First-principles data

Compound & Space group & System & Theory & Remark & Result \\
\hline
clean, OH-free siloxane surface of α-quartz SiO$_{2}$(0001) & - & reaction BCl3 → BCl2* + Cl* (dissociative adsorption), 1.44 nm² cell & r2SCAN+rVV10 & this method missed its lab check on barriers; may be largely strain & activation energy from the adsorbed state 3.50 eV; relative energy of the TS (separated reactants = 0) 3.16 eV; reverse activation energy 0.45 eV; maximum cumulative rise in energy from any state to a later one on the reaction profile, net of any dips 3.50 eV \\
nickel disilicide (NiSi$_{2}$) & - & (112) surface plane, fluorite structure, unreconstructed, terrace ending in a whole Si-Ni-Si layer, vicinal to (111), second lowest-energy edge termination in PBEsol at midway chemical potentials, whose least coordinated atom is Si with 5 neighbours, with 1 more Si atom per period than the crystal and its terraces would have & LDA on rescaled PBEsol geometries & not checked against measurements & electron work function 4.83 eV \\
adsorbed antimony cluster of 6 atoms on clean TiN(100) & - & lowest form found, unreacted with the surface & r2SCAN+rVV10 & this method missed its lab check & energy per atom to break the cluster up completely into isolated adatoms on the surface 0.15 eV; reaction energy for cluster(N) → cluster(N−1) + isolated adatom, all adsorbed -0.04 eV; average binding energy per atom of the supported cluster, free-atom reference (positive = bound) 2.83 eV; energy to split into supported clusters of 4 and 2 atoms 0.18 eV; energy to split into supported clusters of 3 and 3 atoms 0.04 eV \\
bare Ru(0001) against SiOCH (modelled by methylated amorphous SiO$_{2}$ with 2.8 Si-CH$_{3}$ and 1.4 OH per nm²) & - & initial uptake of dicarbonyl(cyclopentadienyl)cobalt after the inhibitor aniline (100 Pa; a layer with a one-molecule gap in each cell wherever it stays), precursor at 10 Pa & transition-state theory on optB88-vdW//r2SCAN+rVV10 (no better than guessing on published processes) & r2SCAN+rVV10 missed its lab check on sticking probabilities; first steps on ideal surfaces, not a film's selectivity; one patch of a glass that a learned potential made; the slab may have a lower form; this approach missed its lab check on selectivity; uptake on Ru(0001) may be too high; uptake on SiOCH is rough & log10 of the uptake rate ratio of Ru(0001) to SiOCH at 150 °C 15.0; log10 of the uptake rate ratio of Ru(0001) to SiOCH at 250 °C 12.6; log10 of the uptake rate ratio of Ru(0001) to SiOCH at 350 °C 11.3 \\
β-phase ZrF$_{4}$(100) & - & reaction Zr* + 4 F* + 2 NH3(g) → Zr vacancy + ZrF2(NH2)2(g) + 2 HF(g) at a top Zr atom (originally bonded to 6 F), 1.54 nm² cell & ωB97M-V//r2SCAN+rVV10 & r2SCAN+rVV10 missed its lab check on which materials etch & energy of the overall reaction per atom removed 5.96 eV \\
silicon carbodiimide nitride (Si$_{2}$CN$_{4}$) & Aea2 & As interstitial (As$_\text{i}$) & HSE06 & a lower state may be missing; the carriers may be the host's own; a charge may not be stable; the host's gap may be too narrow; this method missed its lab check & (-/2-) thermodynamic transition level above the valence band edge 4.41 eV; (-/2-) thermodynamic transition level below the conduction band edge 1.40 eV; (2-/3-) thermodynamic transition level above the valence band edge 5.02 eV; (2-/3-) thermodynamic transition level below the conduction band edge 0.79 eV \\
the reaction cyclo[CH(SiH3)CHCHCHCH]* → cyclo[CH(SiH2)CHCHCHCH]* + H* on Ru/Si-terminated CsCl-type RuSi(110) & - & - & rev-vdW-DF2 & not checked against measurements & surface reaction energy ΔE, each adsorbate in its own cell -0.04 eV \\
layer-ordered Mg-substituted ZnO (layered hexagonal, no buckling allowed, 25 cation% Mg in total, all in alternate basal planes) & - & stress-free, Zn36Mg12O48 cell & HSE06 on r2SCAN+rVV10 geometries & not checked against measurements & relative energy with respect to the wurtzite phase 84.5 meV per formula unit \\
disordered RuO2 layer on Ru(0001), with 3.8 OH per nm² (a model of ruthenium's native oxide) & - & tricarbonyl(trimethylenemethane)ruthenium adsorbed on a full inhibitor layer of aniline (bound by aniline + OH* → C6H6N* + H2O; 3.8 per nm²), 1.57 nm² cell & optB88-vdW//r2SCAN+rVV10 & not checked against measurements; its electronic state is in doubt; one patch of a glass that a learned potential made & molecular adsorption energy (negative if bound) -0.65 eV \\
gaseous TaCl3(OEt) & - & name: trichloro(ethoxo)tantalum & binary-encounter-Bethe (BEB) theory on Hartree-Fock orbitals with an ωB97M-V threshold & not checked against measurements; Hartree-Fock's electronic state may differ from DFT's & Maxwell-averaged electron ionisation rate coefficient ⟨σv⟩ at T$_{e}$ = 2 eV 4.8e-16 m³/s; Maxwell-averaged electron ionisation rate coefficient ⟨σv⟩ at T$_{e}$ = 3 eV 3.5e-15 m³/s; Maxwell-averaged electron ionisation rate coefficient ⟨σv⟩ at T$_{e}$ = 5 eV 2.3e-14 m³/s; Maxwell-averaged electron ionisation rate coefficient ⟨σv⟩ at T$_{e}$ = 10 eV 1.3e-13 m³/s \\
amorphous Al$_{2}$O$_{3}$ with 7.2 OH per 100 Å² of surface & - & reaction O-H* + Ru(tmm)(CO)3 → O-Ru(CO)3(tmm·H)* (Ru(tmm)(CO)3 = tricarbonyl(trimethylenemethane)ruthenium) at a full inhibitor layer of bis(dimethylamino)dimethylsilane (bound by SiMe2(NMe2)2 + H* → SiC4H12N* + C2H7N; 1.8 per nm²), 1.11 nm² cell & rev-vdW-DF2//r2SCAN+rVV10 & not checked against measurements; one patch of a glass that a learned potential made; the slab has a lower form & reaction energy from the separated reactants to the adsorbed products 0.89 eV \\
Cu2O(100) with 5.6 bridging OH per nm² (a model of copper's native oxide) & - & reaction MoO2Br2 → MoO2Br* + Br* (with one of the surface's OH pulled off it and onto the Mo), 1.43 nm² cell, gas at 10 Pa & transition-state theory on optB88-vdW//r2SCAN+rVV10 & r2SCAN+rVV10 missed its lab check on sticking probabilities; an electron probably moves on adsorption; its electronic state is in doubt; the product can fall back, so it assumes a further step that takes 1 s & log10 of the site-normalised net rate (s⁻¹) at 150 °C, parallel reactions not considered 4.1; log10 of the site-normalised net rate (s⁻¹) at 250 °C, parallel reactions not considered 1.7; log10 of the site-normalised net rate (s⁻¹) at 350 °C, parallel reactions not considered -0.7; log10 of the site-normalised net rate (s⁻¹) at 450 °C, parallel reactions not considered -2.5 \\
Ba-doped monoclinic ZrO$_{2}$ (P21/c) with Ba on 9.38% of cation sites and charge-compensating vacancies on 4.69% of O sites & - & stress-free, one quasi-random Zr29Ba3O61 cell & r2SCAN+rVV10 & - & mean static relative permittivity at constant strain 20.5; ε$_{min}$^S (static, smallest principal value) 17.2; intermediate principal low-frequency dielectric constant at constant strain, ionic plus electronic 22.0; largest eigenvalue of the static dielectric tensor at fixed strain 22.5 \\
monoclinic ZrO2 & P21/c & vacancy of O next to a vacancy of Zr, charge -3, spin 1/2, on the O site with 3 Zr at a mean 2.09 Å, about C1 symmetry, nucleus: Zr with 6 O at 2.04 to 2.26 Å, with the most spin & DD-PBE0 on HSE06 geometries & not checked against measurements & C$_{Q}$(⁹¹Zr) -48.9 MHz \\
ZrO$_{2}$:Sr (Pca2₁, 3.12% cation-site substitution, 1.56% of O sites vacant for charge balance) & - & (111) film at -1% biaxial strain, one quasi-random Zr31SrO63 cell, uniform polarization reversal with oxygen crossing the cation planes, through Pbcm & PBEsol & not checked against measurements & ΔE$_{sw}$ (switching barrier) 127.6 meV per formula unit; ΔE(reversed − initial), same dopant site occupancy -0.5 meV per formula unit; ½ΔP on switching, c-axis component 63.5 μC/cm² \\
wurtzite AlN doped with 8.33% In on the cation sites & - & (0001) film at 0% biaxial strain, one quasi-random Al44In4N48 cell & r2SCAN+rVV10 & not checked against measurements & unit-cell dimension a 3.138 Å; c-axis lattice parameter 5.036 Å \\
cristobalite-like germanium diselenide & I$\bar{4}$2d & F interstitial (F$_\text{i}$), in the growth that favours it most, with chemical potentials relative to the elements of -3.01 eV for F & r2SCAN+rVV10 with HSE06 band edges & a lower state may be missing; not checked against measurements & formation energy (charge +1, Fermi level at VBM) 0.45 eV; formation energy (charge -1, Fermi level at VBM) 2.35 eV; formation energy for E$_{F}$ in the middle of the band gap 1.16 eV \\
cobalt disilicide (CoSi$_{2}$) & Fm$\bar{3}$m & Si vacancy (VSi) & r2SCAN & this method missed its lab check on diffusion in compounds & diffusion energy barrier 1.92 eV; activation energy for diffusion (formation + migration), stoichiometric crystal at 300 °C 4.33 eV \\
cyclo[CCH2CH2CHCHCH2CH2CH] adsorbed on Ir(111) precovered with 3.9 C per nm² & - & 1.03 nm² cell & rev-vdW-DF2 & the layer rearranges into a higher form than its reference, and a lower one may exist; the search may have missed a lower arrangement of the layer & Bader charge on the adsorbate (net) -0.16 e; change in surface work function after adsorption -1.19 eV; ω$_{max}$ of the adsorbate (harmonic) 2985 cm^-1 \\
the gas-phase dissociative ionization e⁻ + ZnCl(OtBu) → Zn(OtBu)⁺ + Cl + 2 e⁻ & - & - & ωB97M-V//ωB97X-D3(BJ) & not checked against measurements & thermodynamic threshold energy at 0 K 12.53 eV \\
low-density a-InGaZnO$_{4}$ (ρ = 4.75 g/cm³) & - & O atom (bonded to 1 In, 1 Ga and 1 Zn; 3.46 Å from the defect) at an O vacancy holding two H (charge +2; as one H on metal and a hydroxyl; the missing O was bonded to 1 Ga and 2 Zn; nearest metals Ga at 1.8 Å, Zn at 2.5 Å, Zn at 2.8 Å, In at 3.1 Å and Ga at 3.7 Å) & r2SCAN & such values missed their lab check; a learned potential made the glass & ¹⁷O quadrupole coupling constant (C_Q) 4.56 MHz; asymmetry parameter η of the electric field gradient tensor 0.57 \\
N_O in amorphous Ga-Zn oxide (Ga:Zn = 2:1) & - & at an O site originally bonded to Ga at 1.81 Å, Ga at 1.88 Å, Zn at 1.99 Å & HSE06 (relaxed in HSE06) & a learned potential made the glass; not checked against measurements, and a related check on crystals missed; one site in one model & (+/0) thermodynamic transition level below the conduction band edge 1.68 eV; (0/-) thermodynamic transition level below the conduction band edge 1.01 eV; (+/-) thermodynamic transition level above the valence band edge 2.00 eV; (+/0) thermodynamic transition level above the valence band edge 1.67 eV; (0/-) thermodynamic transition level above the valence band edge 2.33 eV \\
wurtzite GaN & P63mc & Fe on Ga's site, neutral, 5 unpaired electrons, 1e20 defects/cm³, averaged over directions & HSE06 (partly with r2SCAN force constants) + T-matrix and Boltzmann transport & the same calculation in r2SCAN missed its lab check; leaves out scattering by the defect's spin or reorientation & reduction in lattice thermal conductivity at 300 K 8.2 %; thermal resistivity increment ΔW (300 K) 0.38 m K/kW \\
zinc-blende aluminum arsenide & F$\bar{4}$3m & B interstitial (B$_\text{i}$), charge +1, no free-carrier scattering, 1e20 defects/cm³ & PBEsol (partly with r2SCAN force constants) + T-matrix and Boltzmann transport & the same calculation in r2SCAN missed its lab check on dopants that give free carriers; the defect's scattering is probably a little low; from a small supercell, whose images affect the defect strongly; rough, as a distortion around the defect is nearly unstable; rough, as it relaxed to another structure than r2SCAN's; that move may be an artifact of one k-point & average phonon-defect scattering rate at 0.5 THz due to force-constant changes only 0.052 ns⁻¹; average phonon-defect scattering rate at 1 THz due to force-constant changes only 18 ns⁻¹; average phonon-defect scattering rate at 1.5 THz due to force-constant changes only 7.5 ns⁻¹; average phonon-defect scattering rate at 2 THz due to force-constant changes only 17 ns⁻¹; average phonon-defect scattering rate at 3 THz due to force-constant changes only 89 ns⁻¹; average phonon-defect scattering rate at 4 THz due to force-constant changes only 78 ns⁻¹ \\
gas-phase reaction ZrBr(OMe)3 → ZrBr(OMe)2 + OMe & - & - & a collision-limit estimate on CCSD(T)//PBE0-D3(BJ) & not checked against measurements & log10 k$_{∞}$ (s⁻¹), upper bound, 200 °C -33.5; log10 k$_{∞}$ (s⁻¹), upper bound, 300 °C -24.2; log10 k$_{∞}$ (s⁻¹), upper bound, 400 °C -17.7 \\
elementary step CH$_{3}$CH* + O* → CH$_{3}$C* + OH* on Mo(110) & - & - & optB88-vdW//rev-vdW-DF2 & the same calculation in rev-vdW-DF2 missed its lab check & reaction barrier referenced to the separately adsorbed reactants 1.16 eV \\
wurtzite-type ZnO(10$\bar{1}$0), clean surface & - & ligand transfer O* + SiF4 → O-SiF3* + F*, which hands F to a top Zn atom (originally bonded to 3 O), 1.34 nm² cell & r2SCAN+rVV10 & not checked against measurements & reactant adsorption energy before reaction (negative means binding) -1.91 eV; reaction energy from the separated reactants to the product -1.45 eV \\
gas-phase negative ion formation via e⁻ + MnF$_{4}$ → MnF$_{3}$ + F⁻ & - & - & PBE0-D3(BJ)//ωB97X-D3(BJ) & not checked against measurements & thermodynamic threshold energy at 0 K -0.93 eV \\
W_Ga with added H near the a-Al$_{2}$O$_{3}$/a-InGaZnO$_{4}$ interface & - & 6.7 Å into the amorphous InGaZnO4 from interface 1 & HSE06 & one site in one model; includes a wider rearrangement of the stack; not checked against measurements & ΔE of the passivation reaction with H$_{2}$ molecules as reference, E$_{F}$ = midgap of a-InGaZnO$_{4}$ (ΔE < 0 exothermic) -1.70 eV \\
W(110) with an adlayer of Zn atoms & - & 1.14 nm² cell & rev-vdW-DF2 & at best metastable in rev-vdW-DF2; lies above a mixture of thinner and denser layers in rev-vdW-DF2 & work function for an areal density of 14.9 adsorbates per nm² 4.51 eV; mean Bader charge per adsorbate at 14.9 per nm² -0.04 e \\
the reaction CNH* → NH* + C* on Mo/Si-terminated tetragonal MoSi2(110) & - & - & harmonic transition-state theory on rev-vdW-DF2 & this method missed its lab check on barriers & decadic logarithm of the forward rate coefficient in s⁻¹ at 200 °C 1.1; decadic logarithm of the forward rate coefficient in s⁻¹ at 300 °C 3.2; decadic logarithm of the forward rate coefficient in s⁻¹ at 400 °C 4.7; log10 k$_{b}$ (s⁻¹ per site, unit coverages) at 300 °C -6.7 \\
cassiterite (tin dioxide) & - & H interstitial paired with an In dopant on a Sn site (H$_\text{i}$–In$_\text{Sn}$), charge 0, C1 symmetry, local vibrational mode: the 3rd highest of 3, a bend or wag of H across its bond to O & HSE06 at r2SCAN's lattice & may lie within the host's longitudinal optical band & harm. freq. 794 cm^-1 \\